First-principles data

a-Al2O3-coated a-InGaZnO4, In atom (bonded to 5 O at 2.11 to 2.41 Å and 1 Cl at 2.58 Å; bonded to the added Cl; 0.4 Å into the amorphous Al2O3 from the interface) at an O vacancy with added Cl (charge +1; 2.1 Å into the amorphous Al2O3 from the interface) in a stack / HSE (remark: one small model of the interface; includes a wider rearrangement of the stack) / IAO partial charge on In in the ground state: 1.25 e
a-HfO2-coated a-InGaZn4O7, added In atom (bonded to 5 O at 2.00 to 2.30 Å; 0.6 Å into the amorphous HfO2 from the interface) at In on Hf's site (charge -1; 0.6 Å into the amorphous HfO2 from the interface) in a stack / HSE (remark: one small model of the interface) / IAO partial charge on In in the ground state: 1.11 e
amorphous Al2O3 on cubic bixbyite In2O3(001), In atom (bonded to 5 O at 2.06 to 2.22 Å and 1 Cl at 2.45 Å; bonded to the added Cl; 4.0 Å into the bixbyite In2O3 from the interface) at an O vacancy with added Cl (charge +1; 2.5 Å into the bixbyite In2O3 from the interface) in a stack / HSE (remark: one small model of the interface; includes a wider rearrangement of the stack) / IAO partial charge on In in the ground state: 1.16 e